Computed values

Formula	Symmetry	Method	Remark	Result
KAgPaTe3	Cmcm	r²SCAN+rVV10 shifted to the HSE06 gap	-	theoretical onset–gap separation (E_onset − E_gap) 0.23 eV; direct-transition absorption onset at α = 10 × 10⁴ cm⁻¹ 3.20 eV; α at 589 nm (direct transitions only) 0.84 per μm; ideal PCE at 0.5 μm absorber thickness (direct transitions only) 14.3 %
Zn2NiIrO6	P21/c	r²SCAN+U shifted to the HSE06 gap	-	theoretical onset–gap separation (E_onset − E_gap) 0.05 eV; direct-transition absorption onset at α = 10 × 10⁴ cm⁻¹ 1.48 eV; α at 589 nm (direct transitions only) 56 per μm; ideal PCE at 0.5 μm absorber thickness (direct transitions only) 31.6 %
Tl2SrPuS4	P2/m	r²SCAN+rVV10 shifted to the HSE06 gap	-	theoretical onset–gap separation (E_onset − E_gap) 0.38 eV; direct-transition absorption onset at α = 10 × 10⁴ cm⁻¹ 2.24 eV; α at 589 nm (direct transitions only) 5.9 per μm; ideal PCE at 0.5 μm absorber thickness (direct transitions only) 18.6 %
Ca5UN4	C2/m	r²SCAN shifted to the HSE06 gap	-	theoretical onset–gap separation (E_onset − E_gap) 0.10 eV; direct-transition absorption onset at α = 10 × 10⁴ cm⁻¹ 0.81 eV; α at 589 nm (direct transitions only) 16 per μm; ideal PCE at 0.5 μm absorber thickness (direct transitions only) 19.9 %
FrSbS2	C2/c	r²SCAN+rVV10 shifted to the HSE06 gap	-	theoretical onset–gap separation (E_onset − E_gap) 0.20 eV; direct-transition absorption onset at α = 10 × 10⁴ cm⁻¹ 3.21 eV; α at 589 nm (direct transitions only) 0.00 per μm; ideal PCE at 0.5 μm absorber thickness (direct transitions only) 7.4 %
SmZnAsO	P4/nmm	r²SCAN shifted to the HSE06 gap	4f levels left out	theoretical onset–gap separation (E_onset − E_gap) 1.01 eV; direct-transition absorption onset at α = 10 × 10⁴ cm⁻¹ 3.23 eV; α at 589 nm (direct transitions only) 0.063 per μm; ideal PCE at 0.5 μm absorber thickness (direct transitions only) 5.3 %
RbKMnSe2S	C2/m	r²SCAN+rVV10 shifted to the HSE06 gap	-	theoretical onset–gap separation (E_onset − E_gap) 0.19 eV; direct-transition absorption onset at α = 10 × 10⁴ cm⁻¹ 1.06 eV; α at 589 nm (direct transitions only) 21 per μm; ideal PCE at 0.5 μm absorber thickness (direct transitions only) 23.7 %
Na2USn2S6	C2/m	r²SCAN+rVV10 shifted to the HSE06 gap	-	theoretical onset–gap separation (E_onset − E_gap) 0.40 eV; direct-transition absorption onset at α = 10 × 10⁴ cm⁻¹ 1.94 eV; α at 589 nm (direct transitions only) 20 per μm; ideal PCE at 0.5 μm absorber thickness (direct transitions only) 23.4 %
BaCa2P2	P-3m1	r²SCAN+rVV10 shifted to the HSE06 gap	-	theoretical onset–gap separation (E_onset − E_gap) 0.09 eV; direct-transition absorption onset at α = 10 × 10⁴ cm⁻¹ 2.72 eV; α at 589 nm (direct transitions only) 0.00 per μm; ideal PCE at 0.5 μm absorber thickness (direct transitions only) 16.4 %
Na2CaCeBr8	P2/m	r²SCAN+rVV10 shifted to the HSE06 gap	-	theoretical onset–gap separation (E_onset − E_gap) 0.15 eV; direct-transition absorption onset at α = 10 × 10⁴ cm⁻¹ 2.18 eV; α at 589 nm (direct transitions only) 3.4 per μm; ideal PCE at 0.5 μm absorber thickness (direct transitions only) 22.1 %
Na2TlPuI6	R3	r²SCAN+rVV10 shifted to the HSE06 gap	-	theoretical onset–gap separation (E_onset − E_gap) 0.24 eV; direct-transition absorption onset at α = 10 × 10⁴ cm⁻¹ 4.81 eV; α at 589 nm (direct transitions only) 0.00 per μm; ideal PCE at 0.5 μm absorber thickness (direct transitions only) 4.6 %
Mg2In2Se5	P-3m1	r²SCAN+rVV10 shifted to the HSE06 gap	-	theoretical onset–gap separation (E_onset − E_gap) 0.39 eV; direct-transition absorption onset at α = 10 × 10⁴ cm⁻¹ 3.00 eV; α at 589 nm (direct transitions only) 2.2 per μm; ideal PCE at 0.5 μm absorber thickness (direct transitions only) 23.5 %
K2InPuBr6	P21/c	r²SCAN+rVV10 shifted to the HSE06 gap	-	theoretical onset–gap separation (E_onset − E_gap) 0.25 eV; direct-transition absorption onset at α = 10 × 10⁴ cm⁻¹ 4.86 eV; α at 589 nm (direct transitions only) 0.00 per μm; ideal PCE at 0.5 μm absorber thickness (direct transitions only) 5.2 %
Ca3Cd4ZnO8	C2/m	r²SCAN shifted to the HSE06 gap	-	theoretical onset–gap separation (E_onset − E_gap) 0.71 eV; direct-transition absorption onset at α = 10 × 10⁴ cm⁻¹ 3.81 eV; α at 589 nm (direct transitions only) 0.00 per μm; ideal PCE at 0.5 μm absorber thickness (direct transitions only) 3.1 %
Rb2HgSnSe4	I-42m	r²SCAN+rVV10 shifted to the HSE06 gap	-	theoretical onset–gap separation (E_onset − E_gap) 0.04 eV; direct-transition absorption onset at α = 10 × 10⁴ cm⁻¹ 2.95 eV; α at 589 nm (direct transitions only) 0.00 per μm; ideal PCE at 0.5 μm absorber thickness (direct transitions only) 12.3 %
LiAg4Cl5	P3m1	r²SCAN+rVV10 shifted to the HSE06 gap	-	theoretical onset–gap separation (E_onset − E_gap) 0.25 eV; direct-transition absorption onset at α = 10 × 10⁴ cm⁻¹ 5.43 eV; α at 589 nm (direct transitions only) 0.00 per μm; ideal PCE at 0.5 μm absorber thickness (direct transitions only) 6.9 %
K2CaUSe4	P2/m	r²SCAN+rVV10 shifted to the HSE06 gap	-	theoretical onset–gap separation (E_onset − E_gap) 0.57 eV; direct-transition absorption onset at α = 10 × 10⁴ cm⁻¹ 3.32 eV; α at 589 nm (direct transitions only) 0.00 per μm; ideal PCE at 0.5 μm absorber thickness (direct transitions only) 5.4 %
Rb4CuAgAs2	C2/m	r²SCAN+rVV10 shifted to the HSE06 gap	-	theoretical onset–gap separation (E_onset − E_gap) 0.39 eV; direct-transition absorption onset at α = 10 × 10⁴ cm⁻¹ 2.50 eV; α at 589 nm (direct transitions only) 0.49 per μm; ideal PCE at 0.5 μm absorber thickness (direct transitions only) 18.4 %
CeVO4	I41/amd	r²SCAN+U shifted to the HSE06 gap	-	theoretical onset–gap separation (E_onset − E_gap) 0.43 eV; direct-transition absorption onset at α = 10 × 10⁴ cm⁻¹ 2.71 eV; α at 589 nm (direct transitions only) 0.014 per μm; ideal PCE at 0.5 μm absorber thickness (direct transitions only) 10.4 %
C22H4F8O2	P-1	r²SCAN+rVV10 shifted to the HSE06 gap	-	theoretical onset–gap separation (E_onset − E_gap) 0.20 eV; direct-transition absorption onset at α = 10 × 10⁴ cm⁻¹ 2.75 eV; α at 589 nm (direct transitions only) 0.00 per μm; ideal PCE at 0.5 μm absorber thickness (direct transitions only) 7.6 %
SrPb2NpO8	Cmmm	r²SCAN shifted to the HSE06 gap	-	theoretical onset–gap separation (E_onset − E_gap) 0.43 eV; direct-transition absorption onset at α = 10 × 10⁴ cm⁻¹ 3.66 eV; α at 589 nm (direct transitions only) 0.00 per μm; ideal PCE at 0.5 μm absorber thickness (direct transitions only) 9.2 %
CsLaFeZr6Cl18	P-31c	r²SCAN+rVV10 shifted to the HSE06 gap	-	theoretical onset–gap separation (E_onset − E_gap) 0.06 eV; direct-transition absorption onset at α = 10 × 10⁴ cm⁻¹ 2.65 eV; α at 589 nm (direct transitions only) 0.00 per μm; ideal PCE at 0.5 μm absorber thickness (direct transitions only) 11.2 %
K2CeMgTe4	P2/m	r²SCAN+rVV10 shifted to the HSE06 gap	-	theoretical onset–gap separation (E_onset − E_gap) 0.37 eV; direct-transition absorption onset at α = 10 × 10⁴ cm⁻¹ 1.98 eV; α at 589 nm (direct transitions only) 23 per μm; ideal PCE at 0.5 μm absorber thickness (direct transitions only) 22.6 %
Na3Bi	P-3c1	r²SCAN+rVV10 shifted to the HSE06 gap	-	theoretical onset–gap separation (E_onset − E_gap) 0.18 eV; direct-transition absorption onset at α = 10 × 10⁴ cm⁻¹ 1.86 eV; α at 589 nm (direct transitions only) 27 per μm; ideal PCE at 0.5 μm absorber thickness (direct transitions only) 2.3 %
Tl4Ru2OCl10	I4/mmm	r²SCAN+rVV10 shifted to the HSE06 gap	-	theoretical onset–gap separation (E_onset − E_gap) 0.38 eV; direct-transition absorption onset at α = 10 × 10⁴ cm⁻¹ 2.60 eV; α at 589 nm (direct transitions only) 0.65 per μm; ideal PCE at 0.5 μm absorber thickness (direct transitions only) 17.5 %
KLiSbCl6	P-31c	r²SCAN+rVV10 shifted to the HSE06 gap	-	theoretical onset–gap separation (E_onset − E_gap) 2.07 eV; direct-transition absorption onset at α = 10 × 10⁴ cm⁻¹ 4.81 eV; α at 589 nm (direct transitions only) 0.00 per μm; ideal PCE at 0.5 μm absorber thickness (direct transitions only) 1.1 %
Ag2MnCl6	R-3	r²SCAN+U+rVV10 shifted to the HSE06 gap	-	theoretical onset–gap separation (E_onset − E_gap) 0.25 eV; direct-transition absorption onset at α = 10 × 10⁴ cm⁻¹ 1.77 eV; α at 589 nm (direct transitions only) 18 per μm; ideal PCE at 0.5 μm absorber thickness (direct transitions only) 24.5 %
Ba2TeS4	P21/m	r²SCAN+rVV10 shifted to the HSE06 gap	-	theoretical onset–gap separation (E_onset − E_gap) 0.14 eV; direct-transition absorption onset at α = 10 × 10⁴ cm⁻¹ 2.60 eV; α at 589 nm (direct transitions only) 0.00 per μm; ideal PCE at 0.5 μm absorber thickness (direct transitions only) 14.9 %
UZr2Se6	P-31m	r²SCAN+rVV10 shifted to the HSE06 gap	-	theoretical onset–gap separation (E_onset − E_gap) 0.08 eV; direct-transition absorption onset at α = 10 × 10⁴ cm⁻¹ 1.85 eV; α at 589 nm (direct transitions only) 5.7 per μm; ideal PCE at 0.5 μm absorber thickness (direct transitions only) 25.4 %
Ag2ScO4	C2/c	r²SCAN shifted to the HSE06 gap	-	theoretical onset–gap separation (E_onset − E_gap) 0.10 eV; direct-transition absorption onset at α = 10 × 10⁴ cm⁻¹ 1.65 eV; ideal PCE at 0.5 μm absorber thickness (direct transitions only) 26.2 %
CsBePaS4	P21/m	r²SCAN+rVV10 shifted to the HSE06 gap	-	theoretical onset–gap separation (E_onset − E_gap) 0.01 eV; direct-transition absorption onset at α = 10 × 10⁴ cm⁻¹ 2.51 eV; α at 589 nm (direct transitions only) 3.1 per μm; ideal PCE at 0.5 μm absorber thickness (direct transitions only) 21.4 %
Tl2Ba2PbCu2O8	I4/mmm	r²SCAN shifted to the HSE06 gap	-	theoretical onset–gap separation (E_onset − E_gap) 0.59 eV; direct-transition absorption onset at α = 10 × 10⁴ cm⁻¹ 2.09 eV; α at 589 nm (direct transitions only) 16 per μm; ideal PCE at 0.5 μm absorber thickness (direct transitions only) 16.4 %